Calculations on Mg4VN4 [P-43m] with HSEsol yield a calculated bandgap of 0.00 eV.
Calculations on 2H-silicon carbide [#186] (uniaxial strain ∥ [0001]: -1%) with LDA yield a calculated bandgap of 2.22 eV. Experiment gives unstrained SiC (2H, P63mc) a band gap of 3.3 eV (298 K, indirect, approximate).
With PBE0@PBE, we obtain for ordered WS0.25Se1.75 [#156] a calculated bandgap of 1.93 eV.
Calculations on Cd3BeS3Se [#160] with RPBE yield a calculated bandgap of 1.01 eV.
Calculations on Rb2TeCl3I3 [R3m] with HSE06@PBE yield a calculated bandgap of 2.45 eV.
Calculations on Ca2PI [#166] (uniaxial strain ∥ [11-20]: +2.4%) with HSE06@PBE yield a calculated bandgap of 2.59 eV.
Calculations on Pb4SSeTe2 [Pmm2] (+0.8% biaxial strain in the (010) plane) with PBE yield a calculated bandgap of 0.48 eV.
With PBEsol, we obtain for TiBa3O5 [#140] (under 16 GPa pressure) a calculated bandgap of 2.54 eV.
Calculations on tetragonal potassium hexabromostannate (uniaxial strain ∥ [100]: -1%) with HSE06@PBE yield a calculated bandgap of 2.58 eV.
Calculations on SiC7 [P-43m] with revPBE yield a calculated bandgap of 2.74 eV.
Calculations on ordered Sc0.5In0.5N [#123] (+1.5% uniaxial deformation along [001], cell otherwise fixed) with PBEsol yield a calculated bandgap of 0.47 eV.
With revPBE, we obtain for MoW2NbSi8 [#10] a calculated bandgap of 0.00 eV.
Calculations on SiGe7 [P3m1] with LDA yield a calculated bandgap of 0.00 eV.
Calculations on WSnO5 [#8] (under 2.5 GPa pressure) with PBE0@PBE yield a calculated bandgap of 4.77 eV.
Calculations on ordered InP0.5As0.5 [#40] with PBEsol (remark: doubtful: the gap is so narrow that the bands may be crossed or inverted) yield a calculated bandgap of 0.05 eV.
Calculations on Ge6SSe2Te3 [#12] (under 3 GPa pressure) with HSE06@PBE (remark: doubtful: the step to a band edge, which was taken from another method's bands, may not hold here) yield a calculated bandgap of 0.45 eV.